Calculated properties

reaction Cu(hfac)(cod)* → Cu(cyclo[CH2CH2CHCHCH2CHCHCH])(hfac)* + H* on Al/Cu-terminated θ-CuAl2(101), cod: 1,5-cyclooctadiene, hfac: hexafluoroacetylacetonate
functional: harmonic transition-state theory on rev-vdW-DF2
remark: this method missed its lab check on barriers; a bond is so stretched that an adsorbate may be little more than its pieces; it probably has a faster way to split; further bonds break past the saddle
log10(k_rev/s⁻¹) at 300 °C, per site at unit coverages: 3.3

gaseous P2H4, name: diphosphane
functional: G0W0@ωB97X-D3(BJ)//ωB97X-D3(BJ)
remark: not checked against measurements
ionization energy of occupied level 6, counted from the highest, degenerate levels grouped: 21.7 eV

the aqueous equilibrium [Co(C3H4N2)2(H2O)4]²⁺ + C3H4N2 ⇌ [Co(C3H4N2)3(H2O)3]²⁺ + H2O, ligand, in any protonation state: imidazole
functional: ωB97M-V/SMD//B3LYP-D4 with 12 explicit outer waters
remark: this method missed its lab check; the method's mean absolute error on like measurements is 2.5 log units
log10 of the association constant at 25 °C: 2.8
standard free energy of reaction (ΔG°_r, 25 °C): -16.1 kJ/mol

wurtzite GaN doped with 33.3% Lu on the cation sites, film orientation (0001), biaxial strain +2%, one Ga₃₂Lu₁₆N₄₈ SQS, switching path: uniform, via layered hexagonal
functional: r²SCAN+rVV10
remark: this method missed its lab check; real films switch at far lower fields
E_c,int from the path's maximum slope, forward direction: 22.1 MV/cm
E_c,int from the path's maximum slope, backward direction: 22.1 MV/cm

amorphous indium gallium zinc oxide with an atomic ratio of In:Ga:Zn = 5:1:3, O atom (bonded to 4 In; 2.78 Å from the defect) (the lower in coupling of 2 such) at an O vacancy (charge 0; the missing O was bonded to 4 In; nearest metals In at 1.8 Å, In at 1.9 Å, In at 1.9 Å, In at 3.6 Å and In at 3.7 Å)
functional: LAK on r²SCAN geometries
remark: such values missed their lab check; a learned potential made the glass
¹⁷O C_Q: -2.47 MHz

monoclinic ZrO2 in P21/c, N on O's site next to Sr on Zr's site, charge -1, at a 3-fold site of O, C1 symmetry, atom: the defect's N, with 1 O, 3 Zr and 1 Sr as neighbours
functional: DFT (r2SCAN)
ω_E (stiffest axis, all other atoms clamped): 738 cm^-1
ν̃_E (intermediate-stiffness axis, all other atoms fixed): 562 cm^-1
single-atom vibrational frequency in the softest direction with all other atoms frozen: 334 cm^-1

In-Ga-O in the amorphous phase (In:Ga at. ratio 1:5), In atom (bonded to 5 O and 1 H; to 5 O without the defect; 1.99 Å from the defect) at an O vacancy holding two H (charge 0; as two H on metals; the missing O was bonded to 1 In and 2 Ga; nearest metals Ga at 2.0 Å, In at 2.0 Å, Ga at 2.4 Å, Ga at 3.0 Å and Ga at 3.2 Å)
functional: DFT (r2SCAN)
remark: not checked against measurements; a learned potential made the glass; with the core hole its sign may differ
In 1s BE shift (initial state only) vs. mean In BE of the defect-free film: 0.65 eV
ΔE_B(In 1s, initial state) with respect to the same site in the defect-free cell: 0.40 eV

clean Si(001)-2×1 with +3.0% in-plane biaxial strain, reaction Bi (second layer) + Si (top layer) → Bi (top layer) + Si (second layer) (direct exchange between the top two layers; the two bonded atoms swap places directly, with no adatom or vacancy to help), 2.51 nm² simulation cell
functional: transition-state theory on rev-vdW-DF2//r²SCAN+rVV10
remark: not checked against measurements; a bare dimer is flat rather than buckled in some state; its electronic state is in doubt; on this stretched face a flat dimer may be lower
decadic logarithm of the kinetic constant in 1/s for an intermediate crossing the barrier at 400 °C: 8.6
decadic logarithm of the kinetic constant in 1/s for an intermediate crossing the barrier at 600 °C: 9.6
decadic logarithm of the kinetic constant in 1/s for an intermediate crossing the barrier at 800 °C: 10.3
decadic logarithm of the kinetic constant in 1/s for an intermediate crossing the barrier at 1000 °C: 10.7

SiCO glass without hydrogen (carbon content 9 at.%, represented by Si₄₂C₁₀O₆₄), reaction Si-O + CH3OH → Si-OCH3 + H-O of one molecule with one Si-O bond, lowest identified by screening such bonds
functional: r²SCAN on r²SCAN+rVV10 geometries
remark: the same calculation in r2SCAN+rVV10 missed its lab check on reaction energies; the glass is a bond-switching model
reaction energy relative to the gas-phase molecule and the pristine glass (negative = exothermic): -1.44 eV

IrAl in Pm3̄m, cubic, vacancy-mediated migration of platinum, Al-site substitutional–vacancy pair, vacancy also on the Al site
functional: PBEsol on r²SCAN geometries
remark: not checked against measurements; may not be converged with the cell's size
E_b(solute–vacancy), with E_b > 0 for attraction: -0.25 eV

bare monoclinic HfO2(-111), Ta atom (in F4Ta; bonded to 4 F, and to 3 O of the surface) of reacted TaF5 (split into F4Ta (on Hf and O) and F (on Hf)), coverage 0.76 per nm²
functional: HSE06 ΔSCF on r²SCAN+rVV10 geometries
remark: its lab check passed, but had no case like this; its calibration, in a metal, may not carry over; other products may be lower; less sure for a transition metal in a compound
Ta 4f7/2 core ionization energy (relative to the vacuum level of the surface with no adsorbate, calibrated using one experimental peak): 32.62 eV

antipolar Pbca-Hf₀.₅Zr₀.₅O₂ with 6.25% of the host cations replaced by erbium and 1.56% of the oxygen sites left vacant to compensate, in-plane lattice fixed to the polar phase's (111) plane at 0% biaxial strain, most stable orientation of this phase, one Hf₁₅Zr₁₅Er₂O₆₃ special quasirandom structure
functional: DFT (LDA)
remark: not checked against measurements
energy above the polar Pca2_1 film: -12.2 meV per formula unit

α-cristobalite SiO₂(101) slab bearing 4.9 single silanols (≡Si-OH) per square nanometer of surface, band of the rock of CH2 bonded to C and Mo (one mode per cell) at the reacting site after the step O-MoCl4* + AlEt3 → O-MoEtCl3* + AlEt2Cl (earlier: MoCl5 binds at O-H and loses Cl as HCl), slab model with a cell area of 1.6 nm²
functional: rev-vdW-DF2
remark: such values missed their lab check in r2SCAN+rVV10; the product may have lower forms
band position (harmonic approximation): 710 cm^-1

all-amorphous HfO₂-on-SiO₂ stack, Hf atom (bonded to 5 O at 1.99 to 2.15 Å; 4.9 Å from the defect's centre; 0.8 Å into the amorphous HfO2 from the interface) at interstitial O (charge 0; 0.3 Å into the amorphous HfO2 from the interface) in a stack
functional: r²SCAN ΔSCF on HSE06 geometries
remark: atoms' shifts narrowly missed their lab check; one small model of the interface; a lower structure may be missing; the frozen core made Hf's shifts 21% too large in test molecules
core-level shift (CLS) of Hf 4f from its mean binding energy inside the pristine (defect-free) amorphous HfO₂: 0.20 eV

amorphous indium gallium zinc oxide with an atomic ratio of In:Ga:Zn = 10:1:1, In atom (bonded to 6 O; 2.80 Å from the defect) at an O vacancy with one H 3.1 Å away (charge -1; as H on metal; the missing O was bonded to 4 In; the metals nearest to the vacant site are In at 1.7 Å, In at 1.9 Å, In at 2.2 Å, In at 3.1 Å and In at 3.7 Å)
functional: HSE06 on r²SCAN geometries
remark: such values missed their lab check, which had only other elements; a learned potential made the glass; it may ionize in a larger cell; metals trap two of the electrons, and in HSE06 such forms are almost never as stable as charge +1
¹¹⁵In nuclear quadrupole coupling constant (C_Q): 339 MHz

OH adlayer on Al-terminated tetragonal D0₂₃ ZrAl₃(110), periodic surface cell of 1.47 square nanometres
functional: optB88-vdW//rev-vdW-DF2
remark: not checked against measurements; the surface itself rearranges; lies above a mixture of thinner and denser layers in rev-vdW-DF2
E_form per adsorbate (mean, 8.2 nm⁻², reference states H₂O(g), H₂(g)): -1.58 eV

Si(100)-(2×1) with a monolayer of hydrogen (one H on every dimerized Si), reaction Si-H* + Ti(C5Me5)(OMe)3 → Si-Ti(C5Me5)(OMe)2* + MeOH (ligand exchange on a hydrogen-ended surface), computational cell spanning 1.18 nm^2
functional: r²SCAN+rVV10
zero-point energy correction to the adsorption energy before reaction: 0.01 eV
zero-point vibrational energy (ZPVE) correction to the energy of reaction, from separated reactants to separated products: 0.05 eV

In-Ga-O in the amorphous phase (In:Ga at. ratio 3:1), In atom (with a share of the trapped electrons; neighbours O at 2.08, 2.08 and 2.31 Å; nearest metal In at 2.66 Å; 3.72 Å from the defect) at interstitial H (charge -1; as a hydroxyl; nearest metals In at 2.5 Å, In at 2.5 Å, In at 2.8 Å, In at 3.0 Å and In at 3.3 Å)
functional: HSE06 on r²SCAN geometries
remark: such values missed their lab check, which had only other elements; a learned potential made the glass; it may ionize in a larger cell; metals trap two of the electrons, and in HSE06 such forms are almost never as stable as charge +1; includes a lasting rearrangement of the glass
¹¹⁵In nuclear quadrupole coupling constant (C_Q): 594 MHz
η_Q: 0.52

N substituting for O near the a-Al₂O₃/a-InGa₃Zn₂O₈ interface, 1.2 Å into the amorphous Al2O3 from interface 1, at a site bonded to 2 Al + 1 Ga, Fermi level at the VBM of amorphous InGa3Zn2O8, against N2 molecules and O2 molecules
functional: HISS
remark: one site in one model; not converged with the cell's size; not checked against measurements
defect formation energy in charge state +2: 0.75 eV
defect formation energy in charge state +1: 2.80 eV

α-quartz germanium(IV) oxide, boron dopant on a germanium site, charge -1, C2 symmetry, local vibrational mode: the 3rd highest of 4, in a phonon gap
functional: DFT (r2SCAN)
proportion of the vibrational mode's kinetic energy localised on the boron of the defect: 0.42
squared amplitude of the normalised mass-weighted eigenvector on one O atom at a distance of 1.48 Å from the defect B: 0.17
squared amplitude of the normalised mass-weighted eigenvector on one O atom at a distance of 1.47 Å from the defect B: 0.15
KE(O)/KE(mode) for O at 1.49 Å from defect B (higher ratio of 2 such atoms): 0.06
fraction of the mode's kinetic energy on an O atom 1.49 Å from the defect's B (smaller fraction of 2 such atoms): 0.05
tilt of the defect B atom's oscillation direction away from the c-axis: 60 °

TiN(100) slab, initially bare, with S surface coverage of 16.8 atoms per square nanometre, in-plane supercell area: 0.71 nm2
functional: r²SCAN+rVV10
remark: a rebuilt layer, which a real surface needn't reach; the slab may be too thin
average Bader charge, before surface modification, on surface Ti atoms that receive 2 added S: 1.78 e
⟨q_Bader⟩ after modification, surface Ti coordinated by 2 added S: 1.94 e
starting mean length of the surviving Ti–N back bonds at surface Ti to which 2 added S will be bonded: 2.110 Å
average backbond length to N after the modification for surface Ti bound to 2 of the added S (intact backbonds only): 2.231 Å

BCl₃ on Ge(111) terminated by one Cl atom per surface Ge atom, not dissociated, surface concentration 0.80E14 cm-2
functional: r²SCAN+rVV10
shortest non-bonded adsorbate Cl to surface Cl distance: 3.68 Å
largest change in B-Cl bond length on adsorption: 0.001 Å

Aurivillius-phase strontium bismuth tantalum oxide in Cmc2₁, orthorhombic, carbon dopant on an oxygen site, Wyckoff site 8b, CN = 1 (Ta), d_avg = 1.89 Å, elemental reservoirs
functional: rev-vdW-DF2 with HSE06 band edges
remark: an unsure finite-size correction; a lower state may be missing; not checked against measurements
ΔH_f (E_F = E_VBM + E_g/2): -0.11 eV
most stable charge state with the Fermi level at midgap: 6 e

monoclinic gallium sesquioxide, fluorine dopant on an oxygen site neighboring an indium dopant on a gallium site, charge +1, on the Ga site with 6 O at 1.94 to 2.07 Å and the O site with 3 Ga at 1.84 to 1.94 Å, atom: Ga with 3 O at 1.80 to 1.81 Å and 1 F at 1.93 Å, 1.9 Å from the defect
functional: HSE06 ΔSCF on r²SCAN geometries
remark: such values missed their lab check, which had only other elements
Ga 2p core-level shift relative to the same site in the perfect crystal: 1.08 eV
Ga 2p core-level binding energy shift relative to the average over Ga sites in the perfect crystal: 1.13 eV